Simulation summary

1. In2Ag2MgSr (space group P-3m1), (11-20) facet, film thickness 9.4 Å: PBEsol surface energy 0.81 J/m²
2. KPbF2Br (space group Cmcm), (110) surface, 10.8 Å film: PET-MAD-S 1.6 (machine-learned potential) surface energy 0.27 J/m²
3. dicalcium plumbide (Ca2Pb) (space group Pnma), (100) facet, film thickness 11.0 Å: PBEsol surface energy 0.67 J/m²
4. Cu4Ag2Pt (space group R3m), (11-20) facet, film thickness 4.1 Å: rev-vdW-DF2 (remark: doubtful: it includes the strain energy of another functional's geometry) surface energy 1.61 J/m²
5. CuPtZr4 (space group I422), (100) facet, film thickness 10.0 Å: r²SCAN+SOC (remark: doubtful: it includes the strain energy of another functional's geometry) surface energy 1.93 J/m²
6. VScSb (space group Pnma), (001) facet, film thickness 12.6 Å: r2SCAN surface energy 1.64 J/m²
7. RhIr (space group Pmmn), (110) facet, film thickness 4.4 Å: PBEsol surface energy 2.58 J/m²
8. Al2AgMgSr (space group Imm2), (010) facet, film thickness 9.0 Å: BEEF-vdW (remark: doubtful: it includes the strain energy of another functional's geometry) surface energy 0.88 J/m²
9. BiSn3Cu2Au2 (space group P3m1), (11-20) facet, film thickness 10.7 Å: BEEF-vdW (remark: doubtful: it includes the strain energy of another functional's geometry) surface energy 0.64 J/m²
10. NiCuSbS3 (space group P212121), (010) facet, film thickness 11.1 Å: LDA (remark: doubtful: it includes the strain energy of another functional's geometry) surface energy 0.89 J/m²
11. Y5Ir4Ni (space group P4/mmm), (110) surface, 9.4 Å film: HSE06 (remark: doubtful: it includes the strain energy of another functional's geometry) surface energy 1.43 J/m²
12. La3RhAl3Sn2 (space group P-62m), (10-10) surface, 6.4 Å film: r2SCAN surface energy 0.88 J/m²
13. Fe7Si (space group I4/mmm), (100) facet, film thickness 9.8 Å: PET-OMat-S (machine-learned potential) surface energy 2.37 J/m²
14. La2Pt3PdSn2 (space group P3m1), (11-20) surface, 4.6 Å film: HSE06 (remark: doubtful: it includes the strain energy of another functional's geometry) surface energy 1.01 J/m²
15. AlNiHf (space group P-62m), (10-10) facet, film thickness 17.7 Å: PBEsol surface energy 2.43 J/m²
16. Zn2MgS3 (space group Imm2), (010) facet, film thickness 17.4 Å: SevenNet-l3i5 (machine-learned potential) surface energy 0.43 J/m²